Simulation summary

Compound, System, Functional, Remark, Result
"hydroxylated m-ZrO2(-111), bridging OH coverage 4.5 nm⁻²", "reaction O-H* + MoCl5 → O-MoCl4* + HCl at a full inhibitor layer of butylphosphonic acid (bound by BuPO3H2 + OH* → PC4H10O3* + H2O; 4.5 per nm²), less one molecule per cell,, 1.33 nm² periodic slab model", r2SCAN+rVV10, an unconfirmed saddle; the reference layer relaxed to a lower form, Bader charge of the reacting O atom at the transition state -1.06 e; Bader charge of the reacting H atom at the transition state 0.53 e; Bader charge of the reacting Mo atom at the transition state 2.18 e; Bader charge of the reacting Cl atom at the transition state -0.52 e
amorphous SiO2 with 4.1 OH per 100 Å² of surface, "reaction O-H* + Ta(NMe2)5 → O-Ta(NMe2)4* + HNMe2 (Ta(NMe2)5 = pentakis(dimethylamido)tantalum) at a full inhibitor layer of (dimethylamino)trimethylsilane (bound by SiMe3(NMe2) + H* → SiC3H9* + C2H7N; 2.8 per nm²), less one molecule per cell,, 1.45 nm² periodic slab model", r2SCAN+rVV10, one patch of a glass that a learned potential made; the slab has a lower form, Bader charge of the reacting O atom at the transition state -1.57 e; Bader charge of the reacting H atom at the transition state 0.51 e; Bader charge of the reacting Ta atom at the transition state 2.62 e; Bader charge of the reacting N atom at the transition state -1.20 e
amorphous Ta2O5 with 4.7 OH per nm², "reaction Ru(tmm)(CO)3 → Ru(tmm)(CO)2* + CO (Ru(tmm)(CO)3 = tricarbonyl(trimethylenemethane)ruthenium) at a full inhibitor layer of trimethoxy(propyl)silane (bound by Si(nPr)(OMe)3 + H* → SiC5H13O2* + CH4O; 1.6 per nm²), less one molecule per cell,, 1.27 nm² cell", r2SCAN+rVV10, an unconfirmed saddle; one patch of a glass that a learned potential made; the slab has a lower form, Bader charge of the reacting O atom at the transition state -1.21 e; Bader charge of the reacting Ru atom at the transition state 0.85 e; Bader charge of the reacting C atom at the transition state 1.14 e
amorphous Al2O3 with 7.2 OH per 100 Å² of surface, "reaction Mo(CO)6 → Mo(CO)5* + CO at a full inhibitor layer of ethanol (bound by EtOH + OH* → C2H5O* + H2O; 5.4 per nm²), less one molecule per cell,, 1.11 nm² periodic slab model", r2SCAN+rVV10, an unconfirmed saddle; one patch of a glass that a learned potential made; the slab has a lower form, Bader charge of the reacting O atom at the transition state -1.41 e; Bader charge of the reacting Mo atom at the transition state 1.47 e; Bader charge of the reacting C atom at the transition state 1.05 e